Task: estimate the HSE result for the (001) face of orthorhombic Hf2TiNi2 (Immm) (8.4 Å film).
Answer: WF 3.35 eV

Q: What does r²SCAN give for neutral V_{P} in monoclinic CaMgPO4F (C2/c) (48-atom cell)?
A: The average outward relaxation of the first-neighbor shell around the defect is -0.270 Å and the maximum host-atom displacement is 1.467 Å.

Task: estimate the GGA-PBEsol result for the (100) face of tetragonal SrNiGe3 (I4mm) (8.7 Å film).
Answer: computed energy gap 0.00 eV

Task: estimate the r²SCAN result for the (10-11) surface of Pd2Ni2Zn3 (R-3m) (3.5 Å film).
Answer: density of electronic states g(E) within roughly 0.2 eV on either side of the Fermi level 0.486 states/eV per atom